Simulation summary

- lanthanum zinc platinum oxide (La2ZnPtO6) (space group R-3, no. 148): DD-RSH-CAM calculated band gap 4.42 eV
- C6H6N2O2Se (space group P-1, no. 2): r2SCAN+rVV10 hole mass (harmonic mean over directions) 2.778 m_e
- C18H12N2O2 (space group C2, no. 5), under 4 GPa: r2SCAN+D3(BJ) (remark: without LO-TO splitting) top optical phonon 3288 cm⁻¹
- intermetallic Ru4CoIr7 (space group C2, no. 5): HSE calculated band gap 0.00 eV
- Cd2MnPN4 (space group Amm2), on the lattice of Zn2MnPN4: HISS calculated band gap 2.05 eV
- magnesium silver platinum silicide (MgAgPt3Si) (space group R3m, no. 160): r²SCAN energy of formation -0.62 eV per atom
- lutetium nickel indium silicide (Lu2Ni4InSi3) (space group P-4m2, no. 115): SevenNet-l3i5 (machine-learned potential) lowest optical phonon at the zone centre (negative if imaginary) 62.28 cm⁻¹
- PbSi6CGe6 (space group Cm), +1% biaxial strain in the (001) plane: BEEF-vdW energy relative to the unstrained cell 1.954 meV/atom, mean in-plane stress, positive in tension 1.531 GPa